the reaction PtCl(CO)2* → PtCl(CO)* + CO* on Si-terminated PtSi(011) (axes b < a < c)
functional: rev-vdW-DF2
remark: the barrier may be too low, as DFT didn't follow the whole path
transition-state Pt–C bond length for the bond being broken: 2.97 Å
imaginary frequency of the transition state (magnitude, rigid slab): 93 cm^-1
Bader charge on the adsorbate in the transition state (net): -1.82 e
ZPE correction to the forward barrier: -0.03 eV